Simulation summary

SevenNet-0 (machine-learned potential) run on ScHF in F4̄3m, no. 216 finished: formation enthalpy = -1.86 eV per atom
r2SCAN run on orthorhombic LaTaO₄ (remark: doubtful: it includes the strain energy of another functional's geometry) finished: formation enthalpy = -3.56 eV per atom
PET-OMat-S (machine-learned potential) run on WSiC₂ in P3m1, no. 156 finished: formation enthalpy = 0.16 eV per atom
SCAN run on Sr2RuSnO6 in I4/m (remark: doubtful: it includes the strain energy of another functional's geometry) finished: formation enthalpy = -2.22 eV per atom
PBE run on PbZnSTe in Pmmn, no. 59 finished: formation enthalpy = -0.33 eV per atom
MACE-MPA-0 (machine-learned potential) run on HfZrV₂Si₄ in Pmm2, no. 25 finished: formation enthalpy = -0.43 eV per atom
AM05 run on ordered TaSi₀.₅Ge₀.₅ in Immm, no. 71 finished: formation enthalpy = -0.23 eV per atom
SevenNet-0 (machine-learned potential) run on NbVS4 in P-6m2 (remark: doubtful: it includes the strain energy of another functional's geometry) finished: formation enthalpy = -0.89 eV per atom